crystal; symmetry; case; functional; remark; formation enthalpy [eV]
trigonal In3As2Sb; P3m1, no. 156; neutral arsenic monovacancy (site 1 of 4), 36-atom supercell, elemental reference states; DFT-LDA; doubtful: it includes the strain energy of another functional's geometry; 2.6
orthorhombic ordered Zr0.5Ti0.5Si; Pmn21, no. 31; neutral zirconium self-interstitial, 32-atom supercell, elemental reference states; GGA-PBEsol; doubtful: it includes the strain energy of another functional's geometry; 4.0
tetragonal W2Zr; I41/amd, no. 141; neutral tungsten monovacancy, biaxially strained by -2.4% in the (001) plane, supercell of 24 atoms, tungsten-rich; GGA-PBEsol; doubtful: it includes the strain energy of another functional's geometry; 4.3
Al8P3As5; R3m; neutral Al vacancy (site 8 of 8), 48-atom cell, from the pure elements; GGA-PBE; doubtful: it includes the strain energy of another functional's geometry; 3.7
cubic ordered IrIn1.25Ga0.75; P-43m, no. 215; neutral hydrogen interstitial defect, 48-atom supercell, elemental reference states; GGA-PBEsol; -; 0.1
monoclinic ordered Ge0.75Si0.25O2; C2/m, no. 12; neutral germanium monovacancy (site 2 of 2), 36-atom supercell, elemental reference states; MACE-MPA-0 (machine-learned potential); -; 10.5
orthorhombic Zr2CSi; Pmc21, no. 26; neutral silicon self-interstitial, 32-atom supercell, elemental reference states; PW91; doubtful: it includes the strain energy of another functional's geometry; 2.8
Ga2AlSb3; P3m1; neutral Sb vacancy (next to 3 Al and 1 Ga), 24-atom cell, from the pure elements; GGA-PBE; -; 3.0
spinel In2ZnO4; -; neutral copper interstitial defect, 28-atom supercell, elemental reference states; PET-OMat-S (machine-learned potential); -; 2.6
trigonal ordered MoS0.5Te1.5; P3m1, no. 156; neutral sulfur self-interstitial, 24-atom supercell, elemental reference states; DFT-LDA; doubtful: it includes the strain energy of another functional's geometry; 0.8
Y3Si2I; P-3m1; neutral Si vacancy, 24-atom cell, from the pure elements; GGA-PBEsol; -; 1.8
trigonal K2Sb2HfS6; P-3, no. 147; neutral antimony self-interstitial, 33-atom supercell, elemental reference states; PET-OMAD-S (machine-learned potential); -; 2.4
monoclinic ordered Ga0.5Al0.5; Pm, no. 6; neutral gallium monovacancy (next to 5 Al and 7 Ga), in the gallium-rich limit, using a cell of 32 atoms; PET-OMat-S (machine-learned potential); -; 0.2
α-Pt2Si; -; neutral platinum monovacancy, in the platinum-rich limit, using a cell of 24 atoms; PET-OMat-S (machine-learned potential); -; 1.7
monoclinic AlGa2In2As5; Cm, no. 8; neutral antisite aluminum on the indium sublattice (site 2 of 2), 30-atom supercell, elemental reference states; PBE+D3(BJ); doubtful: it includes the strain energy of another functional's geometry; -0.5
BaHg; Pm-3m; neutral Hg vacancy, 32-atom cell, Ba-rich; vdW-DF2; doubtful: it includes the strain energy of another functional's geometry; 0.7
monoclinic Pb2MgS2Se; C2/m, no. 12; neutral magnesium monovacancy, 30-atom supercell, elemental reference states; GGA-PBE; -; 3.4
Sn2GeSiO8; P2; neutral Sn-on-Ge antisite, 48-atom cell, from the pure elements; GGA-PBEsol; -; 0.7
trigonal Ge3N4; P31c, no. 159; neutral nitrogen self-interstitial, in the nitrogen-rich limit, using a cell of 28 atoms; RPBE; doubtful: it includes the strain energy of another functional's geometry; 5.1
orthorhombic VBiMg2O6; Pnma, no. 62; neutral antisite bismuth on the vanadium sublattice, 40-atom supercell, elemental reference states; GGA-PBE; doubtful; 7.7
tetragonal Y3Si2F; P-4m2, no. 115; neutral yttrium monovacancy (16-fold site), 24-atom supercell, elemental reference states; DFT-LDA; doubtful: it includes the strain energy of another functional's geometry; 2.7
monoclinic ordered Ge0.25Si0.75O2; C2/m, no. 12; neutral silicon monovacancy (site 2 of 2), 36-atom supercell, elemental reference states; GGA-PBE; doubtful: it includes the strain energy of another functional's geometry; 13.4
trigonal ZnMg2PAs; P3m1, no. 156; neutral antisite arsenic on the zinc sublattice, 30-atom supercell, elemental reference states; PET-OMat-S+D3(BJ) (machine-learned potential); -; 1.8
tetragonal CuW; P4/mmm, no. 123; neutral antisite copper on the tungsten sublattice, biaxially strained by -3% in the (001) plane, supercell of 32 atoms, tungsten-rich; DFT-LDA; doubtful: it includes the strain energy of another functional's geometry; -0.4